Formula  Symmetry  System  Method  Result
monoclinic LaScBr4Cl2  Pm, No. 6  +1.5% [001] uniaxial strain  SCAN  CBM effective mass 1.96 m_e
hexagonal silica (SiO2)  P6_222, No. 180  -3% isotropic strain within the (10-10) plane  non-SCC DFTB (tight binding)  minimum optical phonon frequency ω_min at the Γ point (imaginary modes negative) -113.8 1/cm
rhombohedral InAlPSb  R3m, No. 160  at the lattice parameters of InGaPSb  DFT-PBE  average distance from each atom to its closest neighbor 2.598 Å; average Al-site bond length (4 nearest neighbors) 2.590 Å
monoclinic RuFe6  C2/m, No. 12  +1.5% [010] uniaxial strain  DFT-PBEsol  largest Ru–ligand distance in the first coordination shell 2.857 Å; mean transverse normal strain -0.413 %